DFT results

## clean GaN(0001) with a 2×2 Ga-adatom reconstruction, neutral In atom on Ga's site, surface cell area 1.05 nm²
rev-vdW-DF2//r²SCAN+rVV10 results
remark: r2SCAN+rVV10 missed its lab check
segregation energy from the fifth atomic layer to an adatom's place (negative if favourable): -1.37 eV
segregation energy from the fifth atomic layer to the top atomic layer (a site that bears an adatom) (negative if favourable): -0.81 eV
segregation energy from the fifth atomic layer to the top atomic layer (a threefold site) (negative if favourable): -0.59 eV
ΔE_seg from the 5th to the 3rd atomic layer (negative favours segregation): -0.03 eV